Compound & Symmetry & Method & B$_{0}$ [GPa] & experiment \\
\hline
galena (PbS) & - & PET-OMat-S (machine-learned potential) & 49 & bulk modulus = 52.88 GPa (galena, 298 K) \\
ferroelectric orthorhombic ZrO$_{2}$ & - & SevenNet-l3i5 (machine-learned potential) & 192 & ZrO2 (phase not stated): bulk modulus = 212 GPa \\
cubic VCoSi & F$\bar{4}$3m, #216 & GGA-PBEsol & 209 & - \\
tetragonal CaAl$_{2}$ZrO$_{6}$ & P4/mmm, #123 & SCAN & 222 & - \\